{"compound": "hexagonal delafossite silver ferrite", "method": "harmonic phonons in HSE06 (as a correction to r2SCAN's, with PBEsol+U's Born charges)", "maximum phonon frequency (HSE06) [cm^-1]": 676, "HSE06 mean force constant of Fe [N/m]": 216.4}